Relaxed structures from a DFT study of interstitial Ir in GaAs (F-43m)

They can include metastable forms and reference structures, such as a clean host or a free molecule. Learned potentials proposed many of the starting structures, and made any amorphous part.

A periodic cell (As128Ga128Ir, net moment 1 μB), relaxed in r2SCAN:
257
Lattice="-11.3358 11.3358 11.3358 11.3358 -11.3358 11.3358 11.3358 11.3358 -11.3358" pbc="T T T"
Ga 11.327 8.51 -8.511
As 12.743 7.099 -7.09
As 9.909 9.923 -7.087
As 7.085 12.755 -7.081
Ga 11.268 5.742 -5.682
Ga 8.457 8.537 -5.673
Ga 11.332 11.334 -5.671
As 7.053 4.27 -4.253
As 9.859 7.137 -4.254
As 12.749 9.917 -4.252
As 7.082 15.586 -4.251
As 7.06 9.942 -4.246
As 12.591 4.467 -4.103
Ga 5.659 2.835 -2.833
Ga 11.328 2.793 -2.756
Ga 17.077 2.827 -2.803
Ga 2.832 5.669 -2.831
Ga 8.486 5.674 -2.843
Ga 14.254 5.675 -2.798
Ga 5.661 8.506 -2.831
Ga 11.332 8.497 -2.839
Ga 2.832 11.34 -2.83
Ga 8.506 11.335 -2.837
Ga 5.668 14.17 -2.833
Ga 2.832 17.001 -2.831
As 1.418 1.419 -1.414
As 7.072 1.417 -1.41
As 12.762 1.396 -1.374
As 18.46 1.404 -1.387
As 9.881 4.241 -1.412
As 15.62 4.22 -1.397
As 4.247 4.252 -1.412
As 1.416 7.086 -1.416
As 7.077 7.086 -1.414
As 12.764 7.081 -1.424
As 4.248 9.923 -1.413
As 9.921 9.916 -1.417
As 1.413 12.756 -1.413
As 7.093 12.754 -1.422
As 4.252 15.585 -1.414
As 1.417 18.421 -1.419
Ga 0.005 0.002 0.003
Ga 5.657 -0.002 0.005
Ga 11.338 -0.014 0.027
Ga 2.832 2.836 0.005
Ga 8.479 2.835 0.014
Ga 14.176 2.825 0.022
Ga 0.002 5.675 0.008
Ga 5.662 5.67 0.005
Ga 11.335 5.656 -0.02
Ga 2.829 8.504 0
Ga 8.503 8.498 -0.001
Ga 14.165 8.503 0
Ga -0.003 11.342 0.006
Ga 5.681 11.336 -0.008
Ga 2.831 14.171 0.001
Ga 2.829 19.835 0.005
As 1.417 -1.414 1.418
As 7.081 -1.417 1.418
As 12.757 -1.428 1.43
As 18.419 -1.416 1.417
As -1.406 1.417 1.428
As 4.246 1.418 1.423
As 9.911 1.416 1.419
As 15.598 1.412 1.427
As 1.417 4.254 1.422
As 7.071 4.253 1.43
As 12.749 4.251 1.414
As -1.412 7.096 1.427
As 4.248 7.09 1.421
As 9.923 7.076 1.408
As 15.584 7.083 1.413
As 1.428 9.927 1.423
As 7.09 9.917 1.417
As 4.274 12.761 1.408
As 1.407 15.593 1.404
As 4.245 18.415 1.424
Ga 5.665 -2.835 2.835
Ga 11.337 -2.838 2.841
Ga 16.994 -2.827 2.831
Ga 2.832 -0.001 2.838
Ga 8.497 0 2.836
Ga 14.169 0.001 2.838
Ga 19.835 0.004 2.833
Ga 0.005 2.836 2.842
Ga 5.658 2.835 2.844
Ga 11.333 2.832 2.832
Ga 17.009 2.835 2.839
Ga -2.829 5.672 2.84
Ga 2.832 5.672 2.837
Ga 8.507 5.663 2.832
Ga 14.168 5.666 2.831
Ga -0.001 8.523 2.847
Ga 5.68 8.493 2.836
Ga 11.338 8.495 2.828
Ga 2.918 11.301 2.829
Ga 8.517 11.33 2.826
Ga -0.068 14.185 2.762
Ga 5.706 14.165 2.82
Ga 2.81 17.003 2.836
As 1.255 12.607 4.038
As 7.102 -4.24 4.247
As 18.403 -4.24 4.245
As 15.58 4.246 4.249
As 12.753 7.081 4.249
As 9.926 9.913 4.248
As 7.11 12.749 4.247
As -1.434 15.594 4.245
As 4.304 15.618 4.221
As 12.753 -4.251 4.256
As 4.252 -1.418 4.254
As 9.921 -1.412 4.251
As 15.582 -1.412 4.254
As 1.416 1.416 4.254
As 7.082 1.418 4.253
As 12.75 1.418 4.25
As 9.92 4.248 4.251
As -1.415 4.252 4.256
As 4.244 4.255 4.257
As 1.414 7.089 4.252
As 7.095 7.078 4.251
As -1.455 9.915 4.262
As 4.285 9.9 4.283
Ga -2.892 14.196 5.643
Ga 5.706 -5.653 5.674
Ga 11.34 -5.667 5.672
Ga 16.983 -5.65 5.662
Ga 2.831 -2.834 5.668
Ga 8.511 -2.826 5.67
Ga 14.163 -2.825 5.671
Ga 5.668 0 5.669
Ga 11.335 0.005 5.669
Ga 16.988 0.015 5.67
Ga -2.834 2.835 5.67
Ga 2.827 2.835 5.668
Ga 8.502 2.833 5.669
Ga 14.163 2.836 5.668
Ga -0.003 5.672 5.671
Ga 5.673 5.664 5.668
Ga 11.34 5.661 5.667
Ga 16.994 5.66 5.668
Ga -2.857 8.489 5.669
Ga 2.84 8.481 5.679
Ga 8.523 8.485 5.666
Ga 14.167 8.498 5.668
Ga -0.008 11.26 5.71
Ga 5.741 11.306 5.676
Ga 3.068 14.162 5.676
Ir 0.82 13.71 6.131
As 7.11 -7.08 7.09
As 12.754 -7.085 7.088
As 4.274 -4.24 7.078
As 9.926 -4.245 7.086
As 15.575 -4.241 7.089
As 7.093 -1.411 7.085
As 12.75 -1.41 7.088
As -1.416 1.417 7.083
As 4.241 1.415 7.077
As 9.92 1.42 7.087
As 15.577 1.427 7.089
As 7.085 4.248 7.084
As 12.752 4.249 7.088
As 1.414 4.253 7.085
As -1.425 7.084 7.087
As 4.262 7.076 7.091
As 9.93 7.075 7.086
As 15.582 7.08 7.085
As -4.264 9.913 7.086
As 1.427 9.878 7.107
As 7.124 9.89 7.099
As 4.375 12.72 7.119
As -1.512 12.77 7.069
Ga 11.34 -8.499 8.506
Ga 8.517 -5.659 8.509
Ga 5.681 -2.825 8.503
Ga 11.338 -2.829 8.505
Ga 2.832 -0.003 8.499
Ga 8.506 0.004 8.504
Ga -0.001 2.834 8.498
Ga 5.653 2.834 8.488
Ga 11.332 2.838 8.505
Ga -2.839 5.667 8.503
Ga 2.833 5.665 8.502
Ga 8.499 5.671 8.499
Ga -5.679 8.498 8.505
Ga 0.003 8.476 8.517
Ga 5.667 8.505 8.51
Ga 11.341 8.501 8.501
Ga -8.505 11.335 8.504
Ga -2.854 11.306 8.533
Ga 8.522 11.33 8.509
Ga 2.823 11.37 8.469
As 9.926 -7.08 9.926
As 7.089 -4.249 9.922
As 4.248 -1.42 9.916
As 9.921 -1.416 9.923
As 1.414 1.415 9.913
As 7.06 1.413 9.897
As 4.246 4.249 9.915
As -1.414 4.253 9.915
As 9.909 4.254 9.916
As -4.255 7.085 9.921
As 1.421 7.073 9.931
As 7.083 7.086 9.92
As -7.093 9.916 9.923
As -1.407 9.91 9.929
As 4.24 9.936 9.904
As 9.93 9.914 9.925
Ga 5.68 -5.669 11.346
Ga 8.503 -2.831 11.341
Ga 0.002 -0.002 11.332
Ga 5.661 -0.002 11.333
Ga -2.825 2.833 11.329
Ga 2.828 2.833 11.329
Ga 8.458 2.841 11.302
Ga -5.671 5.669 11.339
Ga 0.001 5.662 11.341
Ga 5.658 5.673 11.331
Ga 11.327 5.678 11.329
Ga -2.838 8.5 11.339
Ga 2.837 8.51 11.329
Ga 8.5 8.503 11.336
Ga 5.666 11.33 11.334
Ga 8.523 -8.499 11.354
As -1.41 1.417 12.748
As 4.239 1.415 12.744
As 9.86 1.421 12.703
As -4.234 4.257 12.743
As 7.067 4.258 12.743
As 4.244 7.091 12.748
As 7.095 -7.084 12.761
As 1.416 -1.417 12.753
As 7.077 -1.419 12.753
As 1.417 4.248 12.754
As -1.413 7.086 12.753
As 9.909 7.087 12.752
Ga 5.662 -2.838 14.169
Ga 2.832 -0.001 14.17
Ga 8.486 0.011 14.165
Ga 0.004 2.832 14.17
Ga 5.647 2.841 14.153
Ga -2.824 5.67 14.169
Ga 2.829 5.673 14.166
Ga 8.486 5.67 14.169
As 7.071 -4.263 15.586
As 4.247 -1.421 15.587
As 1.418 1.416 15.588
As 7.053 1.421 15.569
As -1.408 4.253 15.586
As 4.242 4.257 15.583
Ga 0.004 -0.003 17.002
Ga 5.659 0.001 17.004
Ga -2.817 2.834 17.005
Ga 2.832 2.837 17.003
As 1.418 -1.418 18.42
As -1.408 1.415 18.424
As 4.245 1.417 18.422

A periodic cell (As128Ga128Ir, charge -1), relaxed in r2SCAN:
257
Lattice="-11.3358 11.3358 11.3358 11.3358 -11.3358 11.3358 11.3358 11.3358 -11.3358" pbc="T T T"
As 9.939 12.726 -9.925
As 7.086 7.085 -7.084
As 9.923 9.915 -7.089
As 7.087 12.749 -7.089
Ga 5.674 5.669 -5.668
Ga 11.32 5.679 -5.673
Ga 8.5 8.509 -5.671
Ga 14.149 8.52 -5.67
Ga 5.669 11.341 -5.67
Ga 11.327 11.34 -5.672
Ga 8.497 14.167 -5.671
Ga 5.671 16.997 -5.666
As 12.724 4.265 -4.254
As 4.26 7.093 -4.254
As 9.909 7.092 -4.251
As 7.085 9.925 -4.252
As 4.252 12.754 -4.25
As 7.085 15.58 -4.25
Ga 5.668 2.833 -2.832
Ga 11.333 2.831 -2.83
Ga 2.848 5.677 -2.835
Ga 8.503 5.662 -2.838
Ga 14.131 5.698 -2.844
Ga 5.673 8.505 -2.835
Ga 11.322 8.514 -2.835
Ga 2.839 11.339 -2.831
Ga 8.497 11.343 -2.833
Ga 5.662 14.173 -2.83
Ga 16.91 2.863 -2.727
As 1.438 1.384 -1.375
As 7.083 1.416 -1.415
As 12.738 1.41 -1.403
As 18.364 1.457 -1.355
As 4.25 4.247 -1.415
As 9.916 4.248 -1.413
As 15.504 4.3 -1.387
As 1.42 7.084 -1.416
As 7.084 7.074 -1.425
As 12.73 7.103 -1.412
As 4.255 9.917 -1.414
As 9.912 9.926 -1.416
As 7.08 12.755 -1.414
As 4.24 15.592 -1.422
Ga 5.668 -0.003 0.002
Ga 11.321 0.001 0.009
Ga 17.016 -0.029 0.031
Ga 2.843 2.821 0.01
Ga 8.498 2.832 0.004
Ga 14.142 2.836 0.019
Ga 19.85 2.818 0.024
Ga 0.014 5.663 0.013
Ga 5.665 5.665 -0.001
Ga 11.33 5.668 0.006
Ga 2.834 8.5 0.001
Ga 8.497 8.49 -0.013
Ga 5.67 11.333 0.007
Ga 2.814 14.172 -0.018
Ga 8.502 14.166 0.004
Ga 0.007 17.012 0.008
Ga 5.661 17.006 -0.006
Ga 2.826 19.828 0.01
As 7.083 -1.416 1.419
As 12.75 -1.415 1.418
As 4.26 1.415 1.427
As 9.909 1.418 1.429
As 15.583 1.415 1.416
As 1.426 4.243 1.426
As 7.082 4.25 1.419
As 12.735 4.252 1.437
As 4.252 7.083 1.418
As 9.915 7.085 1.419
As 1.396 9.915 1.401
As 7.099 9.905 1.407
As 4.222 12.755 1.387
As 1.418 15.586 1.421
As 7.075 15.588 1.405
As 4.25 18.414 1.424
As 1.407 21.256 1.407
Ga 5.661 -2.83 2.834
Ga 11.336 -2.831 2.835
Ga 2.822 -0.004 2.823
Ga 8.497 -0.003 2.842
Ga 14.167 0.005 2.835
Ga 19.84 -0.004 2.826
Ga -0.004 2.82 2.827
Ga 5.671 2.832 2.841
Ga 17.004 2.829 2.831
Ga 2.836 5.664 2.838
Ga 8.495 5.67 2.836
Ga 14.172 5.664 2.839
Ga -0.006 8.496 2.834
Ga 5.666 8.51 2.832
Ga 11.351 8.486 2.838
Ga -2.833 11.339 2.839
Ga 2.797 11.349 2.805
Ga 8.582 11.267 2.822
Ga -0.015 14.175 2.824
Ga 5.654 14.151 2.804
Ga 0.007 19.83 2.825
Ga 11.32 2.839 2.851
Ga 2.847 16.986 2.851
As 7.042 12.625 4.081
As 12.771 -4.237 4.248
As 4.24 -1.412 4.246
As 15.595 -1.41 4.244
As -1.424 4.241 4.243
As 4.177 9.901 4.206
As 1.39 12.757 4.239
As -1.427 15.596 4.242
As 7.073 -4.242 4.253
As 9.919 -1.42 4.257
As 1.416 1.416 4.251
As 7.084 1.415 4.258
As 12.748 1.419 4.255
As 15.59 4.245 4.252
As 4.254 4.25 4.256
As 9.91 4.259 4.263
As -4.253 7.083 4.252
As 1.403 7.069 4.25
As 7.082 7.087 4.251
As 12.763 7.075 4.259
As -1.419 9.915 4.254
As 9.957 9.888 4.282
As -4.251 12.753 4.254
As 4.267 15.565 4.272
As 1.418 18.417 4.251
Ga 5.585 11.237 5.646
Ga 5.649 -5.641 5.69
Ga 11.364 -5.647 5.674
Ga 8.501 -2.839 5.672
Ga 14.184 -2.822 5.664
Ga 5.662 -0.004 5.665
Ga 11.336 0.001 5.672
Ga 2.832 2.831 5.667
Ga 8.496 2.837 5.672
Ga 14.168 2.835 5.671
Ga -0.013 5.654 5.663
Ga 5.668 5.671 5.673
Ga 11.332 5.674 5.683
Ga -2.838 8.498 5.67
Ga 2.812 8.489 5.667
Ga 8.515 8.476 5.685
Ga -5.668 11.335 5.669
Ga -0.003 11.333 5.671
Ga -2.833 14.174 5.663
Ga 2.794 14.173 5.667
Ir 6.606 13.489 6.339
As 7.031 9.853 7.048
As 12.775 -7.076 7.088
As 4.219 -4.22 7.084
As 9.933 -4.245 7.09
As 1.403 -1.405 7.086
As 7.08 -1.421 7.083
As 12.762 -1.412 7.085
As -1.421 1.42 7.084
As 4.252 1.416 7.083
As 9.914 1.417 7.082
As 1.413 4.248 7.083
As 7.086 4.254 7.089
As 12.752 4.25 7.086
As -7.075 7.074 7.087
As -1.425 7.074 7.084
As 4.247 7.087 7.088
As 9.94 7.09 7.113
As -4.252 9.918 7.085
As 1.403 9.906 7.092
As 12.776 9.874 7.119
As -7.081 12.748 7.09
As 4.132 12.744 7.107
As -1.42 12.755 7.083
As -4.251 15.583 7.084
As 7.017 -6.928 7.224
Ga 7.951 11.969 7.867
Ga 11.413 -8.51 8.542
Ga 5.67 -2.842 8.505
Ga 11.346 -2.827 8.501
Ga 2.839 -0.004 8.498
Ga 8.497 -0.002 8.496
Ga 0.001 2.831 8.501
Ga 5.669 2.836 8.497
Ga 11.327 2.837 8.498
Ga -2.838 5.661 8.505
Ga 2.831 5.667 8.497
Ga 8.504 5.675 8.506
Ga 14.157 5.679 8.505
Ga -5.668 8.501 8.504
Ga -0.014 8.494 8.501
Ga 5.68 8.469 8.533
Ga -8.497 11.328 8.51
Ga -2.837 11.339 8.498
Ga 2.818 11.291 8.548
Ga 8.575 -5.665 8.561
Ga 11.273 8.566 8.591
As 9.773 10.072 9.767
As 9.955 -7.116 9.946
As 7.099 -4.245 9.93
As 4.255 -1.42 9.92
As 9.912 -1.418 9.912
As 1.427 1.417 9.912
As 7.085 1.417 9.913
As 12.74 1.416 9.907
As -1.416 4.246 9.921
As 4.259 4.258 9.912
As 9.923 4.255 9.923
As -4.252 7.084 9.917
As 1.414 7.084 9.918
As 7.112 7.085 9.948
As 12.742 7.094 9.918
As -7.081 9.909 9.928
As -1.424 9.922 9.916
As 4.263 9.897 9.94
Ga 5.665 -5.664 11.331
Ga 2.834 -2.834 11.338
Ga 8.496 -2.824 11.345
Ga 0.012 0.001 11.326
Ga 5.673 0 11.333
Ga 11.323 0.001 11.324
Ga 2.848 2.837 11.323
Ga 8.5 2.837 11.329
Ga 0 5.667 11.334
Ga 5.681 5.671 11.336
Ga -2.84 8.51 11.328
Ga 2.832 8.493 11.345
Ga 8.591 8.569 11.269
Ga 11.273 11.248 11.272
As -1.4 1.411 12.744
As 4.26 1.42 12.745
As 9.91 1.417 12.746
As 1.435 4.254 12.739
As -1.418 7.1 12.738
As 9.916 7.097 12.74
As 7.082 -7.085 12.75
As 9.916 -4.253 12.752
As 4.251 -4.25 12.758
As 1.42 -1.417 12.754
As 7.084 -1.41 12.763
As 7.087 4.249 12.754
As 4.257 7.082 12.756
As 7.112 9.891 12.752
Ga 0.028 2.83 14.149
Ga -2.862 5.702 14.137
Ga 8.496 -5.669 14.168
Ga 5.665 -2.832 14.175
Ga 2.848 0.001 14.161
Ga 5.674 2.834 14.169
Ga 2.844 5.668 14.17
Ga 8.504 5.682 14.156
Ga 5.681 8.503 14.166
As -1.36 4.337 15.502
As 4.25 -1.418 15.591
As 1.439 1.414 15.578
As 4.258 4.25 15.587
Ga -2.597 2.882 16.916
Ga 2.844 -2.845 17.016
Ga 0.081 -0.045 17.012
Ga 2.846 2.832 17.005
As -1.247 1.46 18.372
